DFT results

Crystal, Symmetry, Case, Functional, Remark, Result, lab value
Zr4GeP2, "P2_1/m, no. 11", "neutral P-site vacancy (V_P), calculated in a cell of 28 atoms", HSE, -, DOS near E_F (about ±0.4 eV) 0.413 states/eV per atom, -
RhCu3, "I4/mmm, no. 139", "(100) surface, film thickness 5.5 Å", vdW-DF3-opt1, doubtful: it includes the strain energy of another functional's geometry, specific surface energy 2.14 J m⁻², -
Y4ScAu5, "P4/mmm, no. 123", "(110) surface, film thickness 9.9 Å", HISS, doubtful, DOS near E_F (about ±0.2 eV) 0.750 states/eV per atom, -
BaAg2Ge2, "I4/mmm, no. 139", "(100) surface, film thickness 4.6 Å", optPBE-vdW, doubtful: it includes the strain energy of another functional's geometry, specific surface energy 0.81 J m⁻², -
NaBTiO4, I-4, -, r²SCAN+D3(BJ)-ATM, -, average electron effective mass 4.44 mₑ, -
TiRh5Zn2, "I4/mmm, no. 139", "neutral Rh-site vacancy (V_Rh) (next to 8 Rh and 4 Ti), supercell size: 32 atoms, reference: pure elements", SOGGA, doubtful: it includes the strain energy of another functional's geometry, formation enthalpy 3.28 eV, -
Mo2CrS2Se4, "P3m1, no. 156", "As-for-Se substitution (As_Se) (site 2 of 4), 1 out of 16", DFT-LDA, doubtful: it includes the strain energy of another functional's geometry, substitution energy E_sub 2.56 eV, -
V2Pd, "P4/nmm, no. 129", "neutral interstitial N atom (N_i), calculated in a cell of 24 atoms", r²SCAN, -, maximum host-atom displacement 0.325 Å, -
Ca2Pt3Cu, "R-3m, no. 166", "Li-for-Cu substitution (Li_Cu), 1 out of 4", GGA-PBEsol, -, substitution energy E_sub -0.19 eV, -
Y2Ni6B, "Fm-3m, no. 225", "(111) surface, film thickness 17.8 Å", DFT-LDA, doubtful: it includes the strain energy of another functional's geometry, specific surface energy 1.67 J m⁻², -
Nb5Te4, "I4/m, no. 87", "(110) surface, film thickness 14.5 Å", r²SCAN+SOC, -, calculated energy gap 0.00 eV, -
PtAuCuIn, I-4m2, "Fe substituting for Pt, 1 in 8", r²SCAN, -, substitution energy E_sub 1.47 eV, -
LiB6C, "Amm2, no. 38", -, r²SCAN, -, unit-cell parameter a 4.693 Å; b-axis length 8.986 Å; cell length c 5.636 Å, -
Ag2ZnSiO4, "Pc, no. 7", "Re-for-Zn substitution (Re_Zn), 1 out of 4", r²SCAN, doubtful: two programs disagree under PBEsol, net magnetic moment of the simulation cell (spin only) 3 μB; largest atomic spin magnetic moment 1.609 μB, -
V4CuTe8, F-43m, -, HSE, -, calculated energy gap 0.00 eV, -
Y4PdCu2Zn, "R-3m, no. 166", -, GGA-PBEsol, -, calculated energy gap 0.00 eV, -
Y3PdZn3Si2, "P-62m, no. 189", "(10-10) surface, film thickness 17.6 Å", DFT-LDA, doubtful: it includes the strain energy of another functional's geometry, specific surface energy 1.63 J m⁻², -
PtSbS, "P2_13, no. 198", "neutral Sb-site vacancy (V_Sb), calculated in a cell of 24 atoms", TM, -, DOS near E_F (about ±0.4 eV) 0.462 states/eV per atom, -
FeGa3, "P4_2/mnm, no. 136", "Ir-for-Fe substitution (Ir_Fe), 1 out of 8", GGA-PBEsol, "doubtful: the moment doesn't fit the electron count, so bands are partly filled on this k-mesh", net magnetic moment of the simulation cell (spin only) 0.852 μB; largest atomic spin magnetic moment 0.168 μB, -
Ti3Rh6FeCo2, "C2/m, no. 12", -, GGA-PBEsol, not the ground state, magnetization M 0.21 μ_B/atom, -
L12 Fe3Pt, -, "Pb-for-Fe substitution (Pb_Fe), 1 out of 24", GGA-PBEsol, doubtful, substitution energy E_sub 1.15 eV, -
Hf2TiSi2, P4/mbm, -, r²SCAN, -, second-order elastic constant C33 238.2 GPa; second-order elastic constant C44 137.9 GPa; Voigt-Reuss-Hill Poisson ratio ν_VRH 0.211; v_L (polycrystal) 5.802 km/s; polycrystalline transverse sound velocity 3.511 km/s; θ_D from elastic constants 448.4 K, -
tetragonal scheelite BiVO4, -, -, HSE, -, unit-cell parameter a 5.110 Å; cell length c 11.63 Å, "a = 5.147, c = 11.722 Å (tetragonal scheelite type)"
wolframite-type ScTaO4, "P2/c, no. 13", "(110) surface, film thickness 3.7 Å", HSE, -, average nearest-neighbour interatomic distance 1.937 Å; distance between the top and bottom atomic planes of the slab 2.289 Å; minimum atomic pair distance r_min 1.891 Å, -